Calculated properties

Task: estimate the harmonic transition-state theory on r2SCAN+rVV10//rev-vdW-DF2 result for H2* → 2 H* on aluminum-terminated Al3Ta(110) precovered with 15.8 tantalum atoms per square nanometre (simulation cell of 1.4 nm² in the surface plane) (remark: the same calculation in rev-vdW-DF2 missed its lab check on clean surfaces' barriers).
Answer: log10 of the backward rate constant in s⁻¹ (300 °C, per site at unit coverages) -4.6 and log10 of the reaction probability per collision from the gas (300 °C) 0.0

Task: estimate the rev-vdW-DF2 result for solid Cu3(C9H24N3Si2)2(hmds) (C9H24N3Si2 has SMILES CN(C)C(=N[Si](C)(C)C)[N-][Si](C)(C)C) (molecular solid, C2/c, 2 f.u. per primitive cell).
Answer: density 1.311 g/cm³, lattice constant along the unique axis 18.516 Å and lowest optical phonon wavenumber at Γ 9 cm-1

Task: estimate the ωB97M-V//r2SCAN+rVV10 result for the etch reaction HfF4(s) + 2 H2O(g) → HfF2(OH)2(g) + 2 HF(g) of bulk HfF4 in C2/c (remark: only r2SCAN+rVV10 has a lab check's verdict).
Answer: overall reaction energy per atom removed 3.72 eV

Q: What does LDA give for perovskite-phase NaTaO3 (orthorhombic Pnma film, (110) epitaxy, isotropic in-plane strain -2%, pseudocubic axes b ≥ a) (remark: the same calculation in PBEsol on the r2SCAN+rVV10 structure missed its lab check)?
A: The optical permittivity along a is 5.31, the optical permittivity along b is 5.31 and the optical permittivity along c is 5.27.